formula, system, theory, remark, "lower-bound log₁₀ uptake-rate ratio, oxidised Mo/Si3N4, at 250 °C", upper bound on log10(r_ox-Mo/r_Si3N4) at 250 °C
amorphous MoO3 with 4.1 OH per nm² (a model of molybdenum's native oxide) versus amorphous Si3N4 with 4.3 NH2 and 4.3 NH per nm², "initial uptake of tris(acetylacetonato)ruthenium with no inhibitor, precursor at 10 Pa", transition-state theory on r²SCAN+rVV10 (no better than guessing on published processes), "this method missed its lab check on sticking probabilities; first steps on ideal surfaces, not a film's selectivity; one patch of a glass that a learned potential made; the limits are for a further step that takes 1 s or no time; the slab has a lower form; this approach missed its lab check on selectivity; uptake on oxidised Mo is rough", 10.0, 13.0